DFT results

TiRbPBr2 in P-6m2, no. 187 by GGA-PBEsol => average DOS within approximately ±0.4 eV of the Fermi level 0.303 states/eV per atom
fcc Mg, neutral hydrogen interstitial (H_i), 36-atom cell by LAK => average DOS within approximately ±0.4 eV of the Fermi level 0.404 states/eV per atom
delta-WN in P-6m2, no. 187 by GGA-PBEsol => average DOS within approximately ±0.4 eV of the Fermi level 0.503 states/eV per atom
Hf3WO8 in P1 by AM05 => average DOS within approximately ±0.4 eV of the Fermi level 0.401 states/eV per atom
MnCoP in Pnma, no. 62 by GGA-PBE => average DOS within approximately ±0.4 eV of the Fermi level 0.493 states/eV per atom, near-E_F spin polarization -20.83 %, maximum spin magnetic moment on a single atom 2.738 μ_B
Au2Ag in Immm, no. 71 by GGA-PBEsol => average DOS within approximately ±0.4 eV of the Fermi level 0.264 states/eV per atom
NbTaHfC3 in P-3m1, no. 164, zirconium-for-hafnium substitution (Zr_Hf), 1 in 6 by GGA-PBE => average DOS within approximately ±0.4 eV of the Fermi level 0.278 states/eV per atom
CrSi2 in I4/mmm, no. 139, neutral vacant chromium site (Va_Cr), 27-atom cell by r²SCAN => average DOS within approximately ±0.4 eV of the Fermi level 0.126 states/eV per atom
ordered Hf0.5Ti0.5Se2 in P-3m1, no. 164, neutral vacant selenium site (Va_Se) (next to 3 Ti), 24-atom cell by r2SCAN+D3(BJ) => average DOS within approximately ±0.4 eV of the Fermi level 0.422 states/eV per atom
Sn2Ni3Sb2 in C2/m, no. 12, silicon-for-antimony substitution (Si_Sb), under -1% of biaxial strain in the (001) plane (on the ordered crystal's own axes), 25% Si by GGA-PBE => average DOS within approximately ±0.4 eV of the Fermi level 0.411 states/eV per atom
fluorite-type CuAl2 by r²SCAN => average DOS within approximately ±0.4 eV of the Fermi level 0.287 states/eV per atom
NbTiPb2O6 in P4/mmm, no. 123, neutral vacant oxygen site (Va_O) (next to 2 Nb), 30-atom cell by GGA-PBE (remark: doubtful: the average over energy may be far from the value at the Fermi level itself, and can even change the other way) => average DOS within approximately ±0.4 eV of the Fermi level 0.284 states/eV per atom